With mBEEF, we obtain for BaSn<sub>2</sub>Ge<sub>2</sub> (space group I4/mmm) a D(E) averaged from about 0.2 eV below to about 0.2 eV above E<sub>F</sub> of 0.366 states/eV per atom.
With HSE, we obtain for NbO-type WN (+2% (001) biaxial strain) a D(E) averaged from about 0.2 eV below to about 0.2 eV above E<sub>F</sub> of 0.210 states/eV per atom, an elastic strain energy of 26.13 meV per atom and an average of the two in-plane principal stresses (tension taken as positive) of 17.63 GPa.
Calculations on δ-AuSn (space group P6<sub>3</sub>/mmc) (ε = +1% along [0001], all other strain components zero) with HSE yield a D(E) averaged from about 0.2 eV below to about 0.2 eV above E<sub>F</sub> of 0.330 states/eV per atom, a mean Fermi velocity ⟨v<sub>F</sub>⟩ of 11.38 10⁵ m/s, an elastic strain energy of 0.941 meV per atom and a σ<sub>uniaxial</sub> (tensile > 0) of 1.485 GPa.
With optPBE-vdW, we obtain for ZrNbV4 (space group F-43m) (+1% uniaxial strain along [111]) a D(E) averaged from about 0.2 eV below to about 0.2 eV above E<sub>F</sub> of 1.794 states/eV per atom, an elastic strain energy of 0.158 meV per atom and a σ<sub>uniaxial</sub> (tensile > 0) of 0.346 GPa.
With OFR2, we obtain for TaMo<sub>2</sub> (space group P4/nmm) a D(E) averaged from about 0.2 eV below to about 0.2 eV above E<sub>F</sub> of 0.429 states/eV per atom.
With HSE06+D3(BJ), we obtain for Nb2PtS4Se2 (space group P3m1) a D(E) averaged from about 0.2 eV below to about 0.2 eV above E<sub>F</sub> of 0.381 states/eV per atom, a G<sub>H</sub> of 38.47 GPa, a Hill Young's modulus E<sub>H</sub> of 94.21 GPa, a single-crystal elastic constant C11 of 166.9 GPa, a single-crystal elastic constant C12 of 49.29 GPa and a single-crystal elastic constant C13 of 22.36 GPa.
Calculations on WPt<sub>3</sub>In<sub>2</sub> (space group P4/mmm) (using the WNi<sub>3</sub>In<sub>2</sub> cell parameters) with LAK yield a D(E) averaged from about 0.2 eV below to about 0.2 eV above E<sub>F</sub> of 0.470 states/eV per atom.
Calculations on rock-salt ScSe (space group Fm-3m) (+2% biaxial strain in the (001) plane) with DFT-LDA yield a D(E) averaged from about 0.2 eV below to about 0.2 eV above E<sub>F</sub> of 0.611 states/eV per atom, a mean Fermi velocity ⟨v<sub>F</sub>⟩ of 6.468 10⁵ m/s, an elastic strain energy of 11.58 meV per atom and an average of the two in-plane principal stresses (tension taken as positive) of 4.707 GPa.
Calculations on Ag<sub>3</sub>Al (space group Cmmm) with GGA-PBEsol yield a D(E) averaged from about 0.2 eV below to about 0.2 eV above E<sub>F</sub> of 0.276 states/eV per atom, a mean Fermi velocity ⟨v<sub>F</sub>⟩ of 9.763 10⁵ m/s, a polarization-averaged intraband plasma energy of 7.773 eV and a mean ρ<sub>0</sub> × λ over crystal directions of 9.785 10⁻¹⁶ Ω m².
Calculations on Nb<sub>3</sub>TiC<sub>2</sub>Ge<sub>2</sub> (space group P3m1) with HSE03 yield a D(E) averaged from about 0.2 eV below to about 0.2 eV above E<sub>F</sub> of 0.414 states/eV per atom.
Calculations on MnCo2Ge (space group Fm-3m) (-4.5% biaxial strain in the (001) plane) with DFT-LDA yield a D(E) averaged from about 0.2 eV below to about 0.2 eV above E<sub>F</sub> of 0.730 states/eV per atom, a mean Fermi velocity ⟨v<sub>F</sub>⟩ of 2.674 10⁵ m/s, a degree of spin polarisation around E<sub>F</sub> of 11.15 % and a largest atomic spin magnetic moment of 2.751 Bohr magnetons. Measurements on unstrained MnCo2Ge (L21, Fm-3m) find an ordered moment of 3.6 μB (for Mn).
Calculations on NbIr<sub>2</sub> (space group I4/mmm) with HSEsol yield a D(E) averaged from about 0.2 eV below to about 0.2 eV above E<sub>F</sub> of 1.048 states/eV per atom and a mean Fermi velocity ⟨v<sub>F</sub>⟩ of 3.249 10⁵ m/s.
With r²SCAN, we obtain for TiAs (space group P-6m2) (-2% (0001) biaxial strain) a D(E) averaged from about 0.2 eV below to about 0.2 eV above E<sub>F</sub> of 0.308 states/eV per atom, a mean Fermi velocity ⟨v<sub>F</sub>⟩ of 3.839 10⁵ m/s, a degree of spin polarisation around E<sub>F</sub> of 11.32 %, a largest atomic spin magnetic moment of 0.672 Bohr magnetons, an elastic strain energy of 8.251 meV per atom and an average of the two in-plane principal stresses (tension taken as positive) of -3.922 GPa.
With rSCAN, we obtain for PtNi3Ge2 (space group P4mm) a D(E) averaged from about 0.2 eV below to about 0.2 eV above E<sub>F</sub> of 0.222 states/eV per atom.
With HSEsol, we obtain for Pt<sub>2</sub>Se<sub>3</sub>Te (space group P3m1) a D(E) averaged from about 0.2 eV below to about 0.2 eV above E<sub>F</sub> of 0.193 states/eV per atom.
With HSEsol, we obtain for Ir2TiGa (space group Fm-3m) a D(E) averaged from about 0.2 eV below to about 0.2 eV above E<sub>F</sub> of 0.846 states/eV per atom and a mean Fermi velocity ⟨v<sub>F</sub>⟩ of 2.674 10⁵ m/s.